Computed values

With TASK, we obtain for Ag2ZnSiTe4 (I-4) a hole mass (harmonic mean over directions) of 0.287 m_e. With r2SCAN+D3(BJ), we obtain for C6H8N2 (P21/c) (at 4.5 GPa) (remark: without LO-TO splitting) a top optical phonon of 3184 cm⁻¹.